Simulation summary

We ran LAK on r2SCAN geometries on a Zn atom (bonded to 5 O; 2.63 Å from the defect) at interstitial H (charge -1; as H on metal; nearest metals Ga at 1.6 Å, Ga at 2.0 Å, Zn at 2.6 Å, Zn at 3.1 Å and In at 3.3 Å) in amorphous mixed oxide of indium, gallium and zinc in the atomic proportions 2:1:3 (remark: such values missed their lab check; a learned potential made the glass; usually not the lowest form at this charge) and found that its ⁶⁷Zn NQCC (C_Q) is -23.4 MHz.
We ran ωB97M-V//r2SCAN+rVV10 on the reaction [C5H15N2Si]* + Ru(tmm)(CO)3 → [C5H15N2Si]Ru(tmm)(CO)2* + CO (Ru(tmm)(CO)3 = tricarbonyl(trimethylenemethane)ruthenium) at a full inhibitor layer of tris(dimethylamino)(methyl)silane (bound by SiMe(NMe2)3 + H* → SiC5H15N2* + C2H7N; 1.4 per nm²) on amorphous SiO<sub>2</sub> with 4.1×10¹⁴ OH/cm² (1.45 nm² periodic slab model) (remark: not checked against measurements; an unconfirmed saddle; one patch of a glass that a learned potential made; the slab has a lower form) and found that its TS energy relative to separated reactants is 1.25 eV and its transition-state energy relative to the adsorbed state is 1.94 eV.
When In-substituted rutile TiO<sub>2</sub> (12-f.u. supercell, 2 In_Ti, 1 oxygen vacancy) (lowest-energy configuration found, zero stress, space group Pm, axes of the ideal rutile cell with a ≤ b) is calculated with LDA (remark: not checked against measurements; the rutile cell can't hold a distortion that may lower it; undoped rutile TiO2 comes out much too soft; includes local shifts around the defects), the site-averaged Ti polar displacement δ<sub>a</sub> is 0.037 Å, the average polar shift of Ti in the b direction is 0.037 Å and the average c-axis polar displacement of titanium atoms is 0.003 Å.
We ran RPBE//rev-vdW-DF2 on the reaction MoCp(CO)2(NO)* → MoCp(CO)(NO)* + CO* on Mo(110) precovered with 11.4 O per nm² (1.75 nm² cell) (remark: the layer has a lower arrangement that the search missed; the barrier may be too high, as the path starts above the reactants' lowest state; the layer rearranges into a higher form than its reference, and a lower one may exist) and found that its energy of the activated complex relative to the reactant in the gas phase is 1.19 eV.
We ran ωB97M(2)//PBE0-D3(BJ) on the gas-phase reaction BiH2(NHMe) → BiH + MeNH2 (remark: not checked against measurements; spin-orbit coupling is treated only roughly) and found that its ΔH<sub>rxn</sub> at 298 K is -18.7 kJ/mol.
When an O atom (bonded to 1 In, 1 Ga and 1 Zn; 2.58 Å from the defect) at an O vacancy (charge +2; the missing O was bonded to 1 Ga and 2 Zn; nearest metals Zn at 1.9 Å, Ga at 2.1 Å, Zn at 2.6 Å, Zn at 2.8 Å and Zn at 3.3 Å) in InGaZnO<sub>4</sub> in the amorphous phase is calculated with r2SCAN (remark: such values missed their lab check; a learned potential made the glass), the NQCC C_Q for ¹⁷O is 4.36 MHz and the quadrupolar asymmetry is 0.43.
When Mo<sub>3</sub>B<sub>2</sub> (P4/mbm) is calculated with PBEsol (remark: not checked against measurements), the G/A (ballistic) across (001) is 0.769 ×10¹⁵ S/m², the G/A (ballistic) across (100) is 0.916 ×10¹⁵ S/m², the G/A (ballistic) across (110) is 0.890 ×10¹⁵ S/m², the G/A (ballistic) across (101) is 0.773 ×10¹⁵ S/m², the G/A (ballistic) across (111) is 0.790 ×10¹⁵ S/m² and the average Sharvin conductance per unit area over all plane orientations is 0.850 ×10¹⁵ S/m².
We ran transition-state theory on HSE06-D3(BJ)//r2SCAN+rVV10 on the reaction C6H6N* + H2 → aniline + H* at a full inhibitor layer of aniline (bound by aniline + OH* → C6H6N* + H2O; 4.2 per nm²) on amorphous HfO<sub>2</sub> with 6.7×10¹⁴ OH/cm² (surface cell area 1.19 nm², p = 10 Pa) (remark: r2SCAN+rVV10 missed its lab check on layers' densities and losses; one patch of a glass that a learned potential made) and found that its lg(k<sub>des</sub>/s⁻¹) for gaseous product desorption, T = 250 °C is 12.3.
When an In atom (neighbours O at 2.13, 2.15, 2.18, 2.18, 2.22 and 2.24 Å; nearest metal Zn at 2.97 Å; 2.58 Å from the defect) at interstitial H (charge 0; as H on metal; nearest metals Zn at 1.7 Å, Zn at 2.2 Å, Zn at 2.6 Å, In at 2.6 Å and Zn at 2.6 Å) in amorphous oxide of In and Zn in the atomic ratio 1:5 is calculated with HSE06 on r2SCAN geometries (remark: a learned potential made the glass; this method's Ga and In couplings were 30 to 70% too small in two measured radicals; the isotropic part lacks core polarization; this form is never the stable one in HSE06), the isotropic part of the ¹¹⁵In hyperfine tensor is -65.5 MHz, the smallest-magnitude principal value of the ¹¹⁵In hyperfine tensor is -63.0 MHz, the ¹¹⁵In hyperfine interaction along the principal axis of second-strongest coupling is -65.3 MHz and the ¹¹⁵In HFCC (largest-magnitude principal component) is -68.3 MHz.
When a neutral Sn atom on Si's site in Si(110):H (computational cell spanning 1.25 nm^2) is calculated with HSE06-D3(BJ)//r2SCAN+rVV10 (remark: its k-points omit Γ, so the gap may be too wide), the calculated gap of the thin slab with its surface states (with Sn in the top atomic layer) is 1.91 eV, the highest occupied level of the slab (with Sn in the top atomic layer, relative to vacuum) is -5.26 eV, the lowest unoccupied level of the slab (with Sn in the top atomic layer, relative to vacuum) is -3.35 eV, the calculated gap of the thin slab with its surface states (with Sn in the second atomic layer) is 1.91 eV, the highest occupied level of the slab (with Sn in the second atomic layer, relative to vacuum) is -5.23 eV and the lowest unoccupied level of the slab (with Sn in the second atomic layer, relative to vacuum) is -3.32 eV.
We ran r2SCAN on C interstitial at the 53° asymmetric GB (12 -10 -2 3)/(-4 -6 10 13) in hcp Ru (position 10 in the MLIP stability order of 123 sites (most stable = 1), coverage of 0.77 solute atoms per nm²) (remark: it moved off that site as it relaxed) and found that its minimum C-Ru distance is 2.05 Å, its net atomic charge of the C solute from Bader analysis is -0.85 e and its Voronoi polyhedron volume of the C impurity is 10.0 Å³.
When LiTaO<sub>3</sub> (R3c) (LiNbO<sub>3</sub> prototype, uniaxial deformation normal to the (0001) plane, zero transverse strain) is calculated with r2SCAN (remark: past the first instability in r2SCAN), the energy relative to the unstrained structure at 18.8% tensile strain is 239.6 meV atom⁻¹, the energy relative to the unstrained structure at 19.1% tensile strain is 247.0 meV atom⁻¹, the energy relative to the unstrained structure at 19.5% tensile strain is 254.2 meV atom⁻¹ and the energy relative to the unstrained structure at 21% tensile strain is 283.1 meV atom⁻¹.
When one H2O molecule incorporated in a-Ga<sub>2</sub>O<sub>3</sub> (intact or as two OH groups) (at a site beside a void where it rests at charge 0 as two hydroxyls, with O bonded to Ga at 1.90 Å, Ga at 1.92 Å, and O bonded to Ga at 1.87 Å, Ga at 2.25 Å, Fermi level at the conduction band minimum, against water vapour) is calculated with DD-PBE0 (remark: a learned potential made the glass; not checked against measurements, and a related check on crystals missed; without dispersion; one site in one model), the ΔE<sub>f</sub> (charge 0) is -1.11 eV.
We ran a collision-limit estimate on r2SCAN-D4//PBE0-D3(BJ) on the gas-phase reaction ZrCl3I → ZrCl2I + Cl (remark: not checked against measurements) and found that its log10(k∞,max/s⁻¹) at 200 °C is -35.7, its log10(k∞,max/s⁻¹) at 300 °C is -26.5 and its log10(k∞,max/s⁻¹) at 400 °C is -20.0.
When Li<sub>2</sub>PdGa (F-43m) (r2SCAN-optimized geometry) is calculated with r2SCAN + SOC + Boltzmann transport with a constant mean free path (remark: the same calculation in r2SCAN missed its lab check; the mean Hall coefficient's sign depends on the scattering that is assumed), the ordinary Hall effect (OHE) coefficient at 295 K (weak field, negative for electrons) is -0.072 ×10⁻¹⁰ m³/C.
We ran LDA on polar orthorhombic (Pca21) HfO2 with Sr on 3.12% of the cation sites and compensating vacancies on 1.56% of the O sites ((111) film at -2% biaxial strain, one quasi-random Hf31SrO63 cell, uniform polarization reversal through the tetragonal structure) (remark: not checked against measurements; the tetragonal structure is distorted) and found that its energy barrier for polarization reversal is 60.1 meV per formula unit, its energy of the polarization-reversed state with respect to the starting state, for a fixed dopant arrangement is 39.4 meV per formula unit and its P<sub>s</sub> along c (ΔP/2) is 55.6 μC/cm².
When gaseous InCl2(OMe) (name: dichloro(methoxo)indium) is calculated with ωB97M-V without VV10//ωB97X-D3(BJ), the dipole moment is 1.34 D.
When 4H-SiC (P63mc) with B on 6.25% of the Si sites (3.0×10²¹ cm⁻³) (periodic array of neutral dopants, site beside 4 C (hexagonal), at the undoped r2SCAN lattice, site symmetry 3m, no spin-orbit coupling) is calculated with LAK on r2SCAN geometries (remark: not checked against measurements; another form is close in energy, and other methods may prefer it; the Fermi level is uncertain), the hole Fermi energy measured down from the top of the valence band is 0.349 eV and the depth of the Fermi level below the CBM is 3.267 eV.
When adsorbed layer of H atoms on Co(0001) (periodic surface cell of 0.85 square nanometres) is calculated with rev-vdW-DF2 (remark: not checked against measurements), the average formation energy per adsorbate at a coverage of 1.2 nm⁻², relative to gas-phase H<sub>2</sub> is -0.55 eV, the average formation energy per adsorbate at a coverage of 4.7 nm⁻², relative to gas-phase H<sub>2</sub> is -0.54 eV, the average formation energy per adsorbate at a coverage of 7.1 nm⁻², relative to gas-phase H<sub>2</sub> is -0.54 eV, the average formation energy per adsorbate at a coverage of 9.4 nm⁻², relative to gas-phase H<sub>2</sub> is -0.53 eV, the average formation energy per adsorbate at a coverage of 11.8 nm⁻², relative to gas-phase H<sub>2</sub> is -0.51 eV and the average formation energy per adsorbate at a coverage of 14.1 nm⁻², relative to gas-phase H<sub>2</sub> is -0.49 eV.
When the reaction N-H* + Mo(NtBu)2(NMe2)2 → N-Mo(NtBu)2(NMe2)* + HNMe2 (Mo(NtBu)2(NMe2)2 = bis(tert-butylimido)bis(dimethylamido)molybdenum) at a full inhibitor layer of acetylacetone (enol) (bound by Hacac + NH2* → C5H7O2* + NH3; 3.4 per nm²), less one molecule per cell, on a-Si<sub>3</sub>N<sub>4</sub> slab terminated by NH<sub>2</sub> (4.3 nm⁻²) and NH (4.3 nm⁻²) (surface cell area 1.16 nm², p = 10 Pa) is calculated with transition-state theory on rev-vdW-DF2//r2SCAN+rVV10 (remark: not checked against measurements; crowded by its periodic images; from a constrained structure, not a true saddle; its edge-sharing tetrahedra may be unusually reactive; one patch of a glass that a learned potential made; the slab has a lower form; with estimated vibrations), the Arrhenius activation energy referenced to the adsorbed state at 250 °C is 3.37 eV and the log k (base 10, k in s⁻¹) for the surface reaction from the adsorbed state at 250 °C is -21.8.
When an O atom (bonded to 4 In; 3.93 Å from the defect) at interstitial H (charge -1; as H on metal; nearest metals Zn at 1.7 Å, Zn at 1.8 Å, In at 2.4 Å, In at 3.2 Å and Ga at 3.2 Å) in amorphous In-Ga-Zn oxide (In:Ga:Zn = 4:2:3) is calculated with HSE06 on r2SCAN geometries (remark: such values missed their lab check; a learned potential made the glass; usually not the lowest form at this charge; includes a lasting rearrangement of the glass), the NQCC C_Q for ¹⁷O is 1.97 MHz.
When the gas-phase reaction SiF4 + NH3 → SiF3(NH2) + HF is calculated with r2SCAN-D4//PBE0-D3(BJ), the ΔH<sub>rxn</sub> at 298 K is 69.1 kJ/mol.
When the reaction SiH2* → SiH* + H* (decomposition of an adsorbed fragment; the group's H moves to a surface Ge atom that is bonded to its site) bridging neighbouring atoms of two dimers in one row (Ge and Ge) on otherwise bare Ge(001)-(2×1) strained +1.5% in plane (2.64 nm² simulation cell) is calculated with RPBE//r2SCAN+rVV10 (remark: r2SCAN+rVV10 missed its lab check on barriers; a state with two lone dangling bonds may have a lower, spin-polarized form), the activation energy barrier (E<sub>a</sub>) is 0.87 eV and the activation energy of the reverse reaction is 0.65 eV.
When the gas-phase ion-pair formation e⁻ + nacnac → CH3NC(CH3)CHC(CH3)N⁺ (rearranged) + CH3⁻ + e⁻ (parent molecule: the neutral radical of the N,N'-dimethyl-2,4-pentanediiminato ligand) is calculated with r2SCAN-D4//ωB97X-D3(BJ) (remark: not checked against measurements), the thermodynamic threshold energy at 0 K is 8.43 eV.
When polar orthorhombic (Pca21) ZrO2 with Ca on 3.12% of the cation sites and compensating vacancies on 1.56% of the O sites ((111) film at -1% biaxial strain, one quasi-random Zr31CaO63 cell) is calculated with r2SCAN+rVV10, the mass density is 5.968 g/cm³ and the effective polar phonon wavenumber is 308 cm^-1.
When an O vacancy holding one H (charge 0; as H on metal; the missing O was bonded to 1 Ga and 2 Zn; nearest metals Ga at 1.8 Å, Zn at 2.1 Å, Zn at 2.7 Å, Zn at 2.8 Å and Zn at 3.7 Å) in amorphous mixed oxide of indium, gallium and zinc in the atomic proportions 1:1:2 is calculated with HSE06 (remark: not checked against measurements; a learned potential made the glass; it may ionize in a larger cell), the energy relative to the average of the two neighboring charge states (positive if this form is never stable) is 0.61 eV.
We ran RPBE//rev-vdW-DF2 on SiCl<sub>2</sub>OCH(CH<sub>3</sub>)<sub>2</sub>/C49-TiSi<sub>2</sub>(021) (Si-terminated, a < c < b) (remark: the same calculation in rev-vdW-DF2 missed its lab check) and found that its formation energy with gas-phase CH<sub>4</sub>, H<sub>2</sub>O, SiH<sub>4</sub>, HCl and H<sub>2</sub> molecules as reference is 0.61 eV.
We ran B2GP-PLYP-D3(BJ)//ωB97X-D3(BJ) on the gas-phase dissociative ionization e⁻ + TiCl2(OH)2 → TiCl2(OH) + OH⁺ + 2 e⁻ (remark: not checked against measurements) and found that its thermodynamic threshold energy at 0 K is 17.40 eV.
When gaseous MoCl5, the monomer of Mo2Cl10 (from the crystal with space group P-1, 1 formula unit per primitive cell) is calculated with rev-vdW-DF2, the dipole moment is 0.67 D and the lowest normal-mode frequency (harmonic) is 50 cm^-1.
When Br-atom loss on electron ionization of gaseous PtBr<sub>3</sub> (products: PtBr<sub>2</sub>⁺ + Br + 2 e⁻) is calculated with r2SCAN-D4//ωB97X-D3(BJ) (remark: not checked against measurements; a ground state's spin is unsure), the thermodynamic threshold energy at 0 K is 11.73 eV.
We ran r2SCAN+rVV10 on a surface O atom (bonded to H and 2 Ir; donating an H bond to Br; 0.4 Å above the adsorbate-free surface's top heavy atom) beside reacted HBr (split into Br (on Ir) and H (on O)) on Ir(111), with a quarter layer of O in fcc hollows (2×2) (coverage 0.98 per nm²) (remark: other products may be lower) and found that its interatomic distance between bonded O and H atoms is 0.97 Å, its shortest O-Ir bond distance is 2.12 Å, its longest O–Ir bond length is 2.16 Å and its H···Br distance as donor D in D–H···Br is 2.43 Å.
When an aluminum antisite on the iridium site (AlIr) in Al<sub>3</sub>Ir (P6<sub>3</sub>/mmc) is calculated with r2SCAN (remark: the crystal distorts easily, so it may depend on the cell; may depend on the cell's size), the defect relaxation volume (144-site supercell) is 3.6 Å³.